formula & case & functional & Bader atomic charge of the Mo atom taking part in the reaction, at the transition state [e] & Bader atomic charge of the C atom taking part in the reaction, at the transition state [e] & Bader atomic charge of the H atom taking part in the reaction, at the transition state [e] \\
\hline
Mo (110), bare & reaction SiH2(NEt2)2 → C8H21N2Si* + H* (by C-H scission; SiH2(NEt2)2 = bis(diethylamino)silane), 1.12 nm² cell & r²SCAN+rVV10 & 0.24 & -0.24 & -0.16 \\